First-principles data

When the gas-phase reaction RuF5 → RuF4 + F is calculated with CCSD(T)//PBE0-D3(BJ) (remark: not checked against measurements), the bond-breaking enthalpy at 298 K is 232.3 kJ/mol.